Calculated properties

formula	symmetry	case	theory	remark	result
tetragonal CaZn2Al2	I4/mmm	geometry optimized at the r²SCAN level	LAK	-	(ρ₀λ)_a, constant mean free path 11.3 ×10⁻¹⁶ Ω m²; ρ₀λ product along c (constant mean free path approximation) 12.6 ×10⁻¹⁶ Ω m²; ratio λ/⟨σ⟩ of mean free path to direction-averaged conductivity (constant λ) 11.7 ×10⁻¹⁶ Ω m²
antiperovskite Y3TlC	-	geometry optimized at the r²SCAN level	PBEsol	its Fermi surface is small, so slight doping could change this greatly	ρλ at constant λ 365 ×10⁻¹⁶ Ω m²
AlB2-type CaGa2	-	geometry optimized at the r²SCAN level	HSE06	the lattice has imaginary phonons at 295 K in one or more functionals	(ρ₀λ)_a, constant mean free path 17.5 ×10⁻¹⁶ Ω m²; ρ₀λ product along c (constant mean free path approximation) 14.6 ×10⁻¹⁶ Ω m²; ratio λ/⟨σ⟩ of mean free path to direction-averaged conductivity (constant λ) 16.4 ×10⁻¹⁶ Ω m²
NbIr	P4/mmm	-	HSE06	not checked against measurements; the lattice has imaginary phonons at 295 K in one or more functionals	(ρ₀λ)_a, constant mean free path 5.86 ×10⁻¹⁶ Ω m²; ρ₀λ product along c (constant mean free path approximation) 6.34 ×10⁻¹⁶ Ω m²; directionally averaged resistivity–mean free path product, constant-λ approximation 6.01 ×10⁻¹⁶ Ω m²
LiAu3	Pm-3m	r2SCAN structure	LAK	-	ρλ at constant λ 11.2 ×10⁻¹⁶ Ω m²
Tl	P63/mmc	r2SCAN structure	r²SCAN + spin-orbit coupling	-	(ρ₀λ)_a, constant mean free path 15.5 ×10⁻¹⁶ Ω m²; ρ₀λ product along c (constant mean free path approximation) 9.75 ×10⁻¹⁶ Ω m²; ratio λ/⟨σ⟩ of mean free path to direction-averaged conductivity (constant λ) 12.9 ×10⁻¹⁶ Ω m²
cubic NbC	-	geometry optimized at the r²SCAN level	r²SCAN	-	ρλ at constant λ 7.16 ×10⁻¹⁶ Ω m²
hexagonal ScCuGe	P-62m	geometry optimized at the r²SCAN level	r²SCAN + spin-orbit coupling	-	(ρ₀λ)_a, constant mean free path 83.1 ×10⁻¹⁶ Ω m²; ρ₀λ product along c (constant mean free path approximation) 33.9 ×10⁻¹⁶ Ω m²; ratio λ/⟨σ⟩ of mean free path to direction-averaged conductivity (constant λ) 56.0 ×10⁻¹⁶ Ω m²
CrB-type ZrAl	Cmcm	-	r²SCAN + spin-orbit coupling	not checked against measurements	(ρ₀λ)_a, constant mean free path 7.28 ×10⁻¹⁶ Ω m²; ρλ along the b axis at constant λ 22.3 ×10⁻¹⁶ Ω m²; ρ₀λ product along c (constant mean free path approximation) 21.0 ×10⁻¹⁶ Ω m²; directionally averaged resistivity–mean free path product, constant-λ approximation 13.0 ×10⁻¹⁶ Ω m²
hexagonal BaMo3Se3	P6_3/m	geometry optimized at the r²SCAN level	r²SCAN + spin-orbit coupling	-	(ρ₀λ)_a, constant mean free path 174 ×10⁻¹⁶ Ω m²; ρ₀λ product along c (constant mean free path approximation) 14.8 ×10⁻¹⁶ Ω m²; ratio λ/⟨σ⟩ of mean free path to direction-averaged conductivity (constant λ) 38.0 ×10⁻¹⁶ Ω m²
Cs5Cd2Tl11	Amm2	r2SCAN structure, axes a < c < b	r²SCAN + spin-orbit coupling	-	(ρ₀λ)_a, constant mean free path 48.5 ×10⁻¹⁶ Ω m²; ρλ along the b axis at constant λ 439 ×10⁻¹⁶ Ω m²; ρ₀λ product along c (constant mean free path approximation) 720 ×10⁻¹⁶ Ω m²; ratio λ/⟨σ⟩ of mean free path to direction-averaged conductivity (constant λ) 124 ×10⁻¹⁶ Ω m²
trigonal YGaI	P-3m1	geometry optimized at the r²SCAN level	r²SCAN	without dispersion, so weakly bound layers or chains may lie too far apart	(ρ₀λ)_a, constant mean free path 83.3 ×10⁻¹⁶ Ω m²; ρ₀λ product along c (constant mean free path approximation) 281 ×10⁻¹⁶ Ω m²; ratio λ/⟨σ⟩ of mean free path to direction-averaged conductivity (constant λ) 109 ×10⁻¹⁶ Ω m²
Heusler Ni2ZrIn	Fm-3m	r2SCAN structure	r²SCAN	-	ρλ at constant λ 10.6 ×10⁻¹⁶ Ω m²
cubic Sc3SnB	Pm-3m	geometry optimized at the r²SCAN level	r²SCAN + spin-orbit coupling	-	ρλ at constant λ 59.5 ×10⁻¹⁶ Ω m²
tetragonal Pt5AlP	P4/mmm	geometry optimized at the r²SCAN level	r²SCAN + spin-orbit coupling	-	(ρ₀λ)_a, constant mean free path 50.5 ×10⁻¹⁶ Ω m²; ρ₀λ product along c (constant mean free path approximation) 31.5 ×10⁻¹⁶ Ω m²; ratio λ/⟨σ⟩ of mean free path to direction-averaged conductivity (constant λ) 42.0 ×10⁻¹⁶ Ω m²
cubic CuBe2	Fd-3m	-	r²SCAN	not checked against measurements	ρλ at constant λ 13.3 ×10⁻¹⁶ Ω m²
tetragonal CsRu2As2	I4/mmm	geometry optimized at the r²SCAN level	PBEsol	-	(ρ₀λ)_a, constant mean free path 16.1 ×10⁻¹⁶ Ω m²; ρ₀λ product along c (constant mean free path approximation) 61.6 ×10⁻¹⁶ Ω m²; ratio λ/⟨σ⟩ of mean free path to direction-averaged conductivity (constant λ) 21.3 ×10⁻¹⁶ Ω m²
LaRh	Cmcm	r2SCAN structure, axes a < c < b	LAK	-	(ρ₀λ)_a, constant mean free path 29.3 ×10⁻¹⁶ Ω m²; ρλ along the b axis at constant λ 40.7 ×10⁻¹⁶ Ω m²; ρ₀λ product along c (constant mean free path approximation) 22.7 ×10⁻¹⁶ Ω m²; ratio λ/⟨σ⟩ of mean free path to direction-averaged conductivity (constant λ) 29.2 ×10⁻¹⁶ Ω m²
Zr2NiAs2	P63/mmc	r2SCAN structure	HSE06	-	(ρ₀λ)_a, constant mean free path 45.1 ×10⁻¹⁶ Ω m²; ρ₀λ product along c (constant mean free path approximation) 43.8 ×10⁻¹⁶ Ω m²; ratio λ/⟨σ⟩ of mean free path to direction-averaged conductivity (constant λ) 44.6 ×10⁻¹⁶ Ω m²
AuCu3-type ScGa3	-	geometry optimized at the r²SCAN level	PBEsol	-	ρλ at constant λ 9.05 ×10⁻¹⁶ Ω m²
trigonal YAl2Ge2	P-3m1	geometry optimized at the r²SCAN level	HSE06	-	(ρ₀λ)_a, constant mean free path 12.9 ×10⁻¹⁶ Ω m²; ρ₀λ product along c (constant mean free path approximation) 89.1 ×10⁻¹⁶ Ω m²; ratio λ/⟨σ⟩ of mean free path to direction-averaged conductivity (constant λ) 18.0 ×10⁻¹⁶ Ω m²
D024 HfPd3	P6_3/mmc	geometry optimized at the r²SCAN level	r²SCAN	-	(ρ₀λ)_a, constant mean free path 45.4 ×10⁻¹⁶ Ω m²; ρ₀λ product along c (constant mean free path approximation) 26.9 ×10⁻¹⁶ Ω m²; ratio λ/⟨σ⟩ of mean free path to direction-averaged conductivity (constant λ) 36.9 ×10⁻¹⁶ Ω m²
orthorhombic HfNiSi	Pnma	relaxed using the r2SCAN functional, b the shortest axis and c the longest	r²SCAN + spin-orbit coupling	-	(ρ₀λ)_a, constant mean free path 142 ×10⁻¹⁶ Ω m²; ρλ along the b axis at constant λ 96.1 ×10⁻¹⁶ Ω m²; ρ₀λ product along c (constant mean free path approximation) 124 ×10⁻¹⁶ Ω m²; ratio λ/⟨σ⟩ of mean free path to direction-averaged conductivity (constant λ) 117 ×10⁻¹⁶ Ω m²
tetragonal Y5Ni2Bi	I4/mcm	geometry optimized at the r²SCAN level	r²SCAN + spin-orbit coupling	-	(ρ₀λ)_a, constant mean free path 32.2 ×10⁻¹⁶ Ω m²; ρ₀λ product along c (constant mean free path approximation) 30.7 ×10⁻¹⁶ Ω m²; ratio λ/⟨σ⟩ of mean free path to direction-averaged conductivity (constant λ) 31.7 ×10⁻¹⁶ Ω m²
MnP-type PtSi	-	-	r²SCAN + spin-orbit coupling	not checked against measurements; the phonons aren't converged; the lattice has imaginary phonons at 295 K in one or more functionals	(ρ₀λ)_a, constant mean free path 15.1 ×10⁻¹⁶ Ω m²; ρλ along the b axis at constant λ 18.5 ×10⁻¹⁶ Ω m²; ρ₀λ product along c (constant mean free path approximation) 18.9 ×10⁻¹⁶ Ω m²; directionally averaged resistivity–mean free path product, constant-λ approximation 17.3 ×10⁻¹⁶ Ω m²
monoclinic Ni5Sb2	C2/m	r2SCAN-relaxed structure, b < c < a	HSE06	-	ratio λ/⟨σ⟩ of mean free path to direction-averaged conductivity (constant λ) 9.76 ×10⁻¹⁶ Ω m²
BaPd2As2	I4/mmm	r2SCAN structure	PBEsol	-	(ρ₀λ)_a, constant mean free path 14.4 ×10⁻¹⁶ Ω m²; ρ₀λ product along c (constant mean free path approximation) 50.0 ×10⁻¹⁶ Ω m²; ratio λ/⟨σ⟩ of mean free path to direction-averaged conductivity (constant λ) 18.9 ×10⁻¹⁶ Ω m²
Re2N	P63/mmc	r2SCAN structure	r²SCAN	-	(ρ₀λ)_a, constant mean free path 10.1 ×10⁻¹⁶ Ω m²; ρ₀λ product along c (constant mean free path approximation) 13.1 ×10⁻¹⁶ Ω m²; ratio λ/⟨σ⟩ of mean free path to direction-averaged conductivity (constant λ) 10.9 ×10⁻¹⁶ Ω m²
LuPdIn	P-62m	-	r²SCAN + spin-orbit coupling	not checked against measurements	(ρ₀λ)_a, constant mean free path 23.6 ×10⁻¹⁶ Ω m²; ρ₀λ product along c (constant mean free path approximation) 9.34 ×10⁻¹⁶ Ω m²; directionally averaged resistivity–mean free path product, constant-λ approximation 15.7 ×10⁻¹⁶ Ω m²
Sc3RuC4	Immm	r2SCAN structure, axes a < b < c	r²SCAN + spin-orbit coupling	the lattice has imaginary phonons at 295 K in one or more functionals	(ρ₀λ)_a, constant mean free path 23.7 ×10⁻¹⁶ Ω m²; ρλ along the b axis at constant λ 15.6 ×10⁻¹⁶ Ω m²; ρ₀λ product along c (constant mean free path approximation) 72.1 ×10⁻¹⁶ Ω m²; ratio λ/⟨σ⟩ of mean free path to direction-averaged conductivity (constant λ) 24.9 ×10⁻¹⁶ Ω m²
monoclinic Rb3Cu8Se6	C2/m	r2SCAN-relaxed structure, b < c < a	r²SCAN + spin-orbit coupling	-	ratio λ/⟨σ⟩ of mean free path to direction-averaged conductivity (constant λ) 57.1 ×10⁻¹⁶ Ω m²
cubic AgCdSb	F-43m	geometry optimized at the r²SCAN level	PBEsol	without dispersion, so weakly bound layers or chains may lie too far apart	ρλ at constant λ 16.0 ×10⁻¹⁶ Ω m²